Calculated properties

Crystal, Symmetry, Case, Theory, Remark, Result
MnCo3Al4, P4/mmm, -, r2SCAN, doubtful, mean density of states in a window of roughly ±0.2 eV centred on EF 0.337 states/eV per atom; spin polarization near EF -23.63 %; maximum site-projected spin moment 2.521 Bohr magnetons
Co₂CaBP(100) surface, "I4mm, #107", 3.6 Å film, r2SCAN, -, mean density of states in a window of roughly ±0.2 eV centred on EF 0.978 states/eV per atom
CrRu3, Imm2, "(100) surface, 4.0 Å film", r2SCAN+rVV10, "doubtful: a missing or small moment may come from starting with too little spin, or none", mean density of states in a window of roughly ±0.2 eV centred on EF 1.329 states/eV per atom
NiAs-type titanium monosulfide(11-20) surface, -, 8.0 Å film, PBEsol, -, mean density of states in a window of roughly ±0.2 eV centred on EF 0.816 states/eV per atom